Calculations on Mg4SSeTe2 [P1] with DFT-PBEsol yield a density of 3.381 g/cm³, a mean distance to the nearest neighbour of 2.570 Å, a lattice constant a of 8.208 Å, a lattice constant b of 8.223 Å and a lattice constant c of 8.670 Å.
With DFT-PBEsol, we obtain for In2PAs [P3m1] a density of 5.201 g/cm³, a mean distance to the nearest neighbour of 2.572 Å, a lattice constant a of 4.222 Å, a lattice constant c of 6.941 Å and a mean distance from the As site to its 4 nearest neighbours of 2.617 Å.
Calculations on HfSi4C4Sn [R3m] with rev-vdW-DF2 yield a density of 5.775 g/cm³, a mean distance to the nearest neighbour of 2.017 Å, a lattice constant a of 3.114 Å, a lattice constant c of 47.00 Å and a mean distance from the Hf site to its first shell of neighbours of 2.822 Å.
Calculations on ZrNiSi2 [P4mm] with DFT-PBEsol yield a density of 5.862 g/cm³, a mean distance to the nearest neighbour of 2.455 Å, a lattice constant a of 3.814 Å, a lattice constant c of 4.013 Å and a mean distance from the Ni site to its 7 nearest neighbours of 2.538 Å.
Calculations on In3AlSb3As [Pm] with DFT-PBE yield a density of 5.118 g/cm³, a mean distance to the nearest neighbour of 2.720 Å, a lattice constant a of 7.444 Å, a lattice constant b of 4.506 Å, a lattice constant c of 7.849 Å and a β of the conventional cell of 90.27 °.
Calculations on Hf3SnO8 [P4/mmm] with DFT-PBE yield a density of 9.761 g/cm³, a mean distance to the nearest neighbour of 2.209 Å, a lattice constant a of 3.610 Å, a lattice constant c of 10.21 Å and a mean distance from the Sn site to its 8 nearest neighbours of 2.216 Å.
With DFT-PBE, we obtain for TiCrCN [P4/mmm] (remark: not the ground state) a density of 5.535 g/cm³, a mean distance to the nearest neighbour of 2.080 Å, a lattice constant a of 3.013 Å, a lattice constant c of 4.159 Å and a mean distance from the Cr site to its 6 nearest neighbours of 2.114 Å.
Calculations on Ga5NAs4 [R3m] with DFT-PBE yield a density of 5.154 g/cm³, a mean distance to the nearest neighbour of 2.331 Å, a lattice constant a of 3.926 Å, a lattice constant c of 47.96 Å and a mean distance from the N site to its 4 nearest neighbours of 2.231 Å.
With DFT-PBEsol, we obtain for ZrSiO4 [P-4m2] (at 5 GPa) a density of 5.217 g/cm³. Measurements on ZrSiO4 (zircon, I41/amd) at ambient pressure find a density of 4.6 g/cm³ (298 K).
With DFT-PBE, we obtain for Ba2ZrPbO6 [P4/mmm] a density of 7.047 g/cm³, a mean distance to the nearest neighbour of 2.301 Å, a lattice constant a of 4.294 Å, a lattice constant c of 8.550 Å and a mean distance from the Pb site to its 5 nearest neighbours of 2.157 Å.
With DFT-PBE, we obtain for Co3Te4 [Fd-3m] (+1% biaxial strain in the (001) plane) a density of 7.687 g/cm³, a mean distance to the nearest neighbour of 2.470 Å, a shortest distance from Te to its first shell of neighbours of 2.433 Å, a longest distance from Te to its first shell of neighbours of 2.573 Å and a strain normal to the (001) plane of -1.080 %.
With DFT-PBE, we obtain for Cu2PbSiSe4 [I-4] a density of 5.547 g/cm³, a mean distance to the nearest neighbour of 2.454 Å, a lattice constant a of 5.818 Å, a lattice constant c of 12.00 Å and a mean distance from the Si site to its 4 nearest neighbours of 2.342 Å.
Calculations on B1 lead sulfide with DFT-PBEsol yield a density of 7.763 g/cm³, a mean distance to the nearest neighbour of 2.947 Å, a lattice constant a of 5.894 Å and a mean distance from the Pb site to its 6 nearest neighbours of 2.947 Å. When it is measured, the density is 7.5 g/cm³ (cubic) and a = 5.936 Å (cubic, 299 K).
Calculations on InAlP2 [P-4m2] with DFT-PBEsol yield a density of 3.724 g/cm³, a mean distance to the nearest neighbour of 2.419 Å, a lattice constant a of 4.005 Å, a lattice constant c of 5.664 Å and a mean distance from the Al site to its 4 nearest neighbours of 2.383 Å.
Calculations on BaSrPtO4 [I4mm] with DFT-PBE yield a density of 7.501 g/cm³, a mean distance to the nearest neighbour of 2.201 Å, a lattice constant a of 4.050 Å, a lattice constant c of 13.07 Å and a mean distance from the Pt site to its 6 nearest neighbours of 2.059 Å.
With PBE+D3(BJ), we obtain for zinc tin nitride [P-6m2] a density of 5.962 g/cm³, a mean distance to the nearest neighbour of 1.990 Å, a lattice constant a of 3.447 Å, a lattice constant c of 5.742 Å and a mean distance from the Sn site to its 3 nearest neighbours of 1.990 Å.
Calculations on InGaAlSb3 [P3m1] with DFT-PBEsol yield a density of 5.181 g/cm³, a mean distance to the nearest neighbour of 2.684 Å, a lattice constant a of 4.430 Å, a lattice constant c of 10.88 Å and a mean distance from the Sb site to its 4 nearest neighbours of 2.716 Å.
Calculations on AlBNSb [P3m1] with rev-vdW-DF2 yield a density of 4.253 g/cm³, a mean distance to the nearest neighbour of 2.074 Å, a lattice constant a of 2.966 Å, a lattice constant c of 17.79 Å and a mean distance from the Sb site to its 3 nearest neighbours of 2.716 Å.
Calculations on SnSi3Ge4 [I-42m] with DFT-r2SCAN yield a density of 4.468 g/cm³, a mean distance to the nearest neighbour of 2.434 Å, a lattice constant a of 5.685 Å and a lattice constant c of 22.70 Å.
With DFT-PBEsol, we obtain for Cs2NaFeF6 [Fm-3m] (-4.5% biaxial strain in the (001) plane) a density of 4.810 g/cm³, a mean distance to the nearest neighbour of 2.180 Å, a shortest distance from F to its first shell of neighbours of 1.943 Å, a longest distance from F to its first shell of neighbours of 1.982 Å and a strain normal to the (001) plane of 5.456 %.
Calculations on MnFePtNi [P4mm] with DFT-r2SCAN yield a density of 11.47 g/cm³, a mean distance to the nearest neighbour of 2.551 Å, a lattice constant a of 2.767 Å, a lattice constant c of 6.897 Å and a mean distance from the Pt site to its 12 nearest neighbours of 2.716 Å.
With DFT-PBEsol, we obtain for Sr2OS [R-3m] a density of 4.330 g/cm³, a mean distance to the nearest neighbour of 2.721 Å, a lattice constant a of 3.906 Å, a lattice constant c of 19.45 Å and a mean distance from the Sr site to its 6 nearest neighbours of 2.782 Å.
With DFT-PBEsol, we obtain for Cs2HgS [Fm-3m] a density of 5.837 g/cm³, a mean distance to the nearest neighbour of 3.584 Å, a lattice constant a of 8.278 Å and a mean distance from the S site to its 8 nearest neighbours of 3.584 Å.
Calculations on CoRuNi2Ge4 [Pm] with DFT-PBEsol yield a density of 8.799 g/cm³, a mean distance to the nearest neighbour of 2.357 Å, a lattice constant a of 5.552 Å, a lattice constant b of 3.177 Å, a lattice constant c of 6.076 Å and a β of the conventional cell of 90.30 °.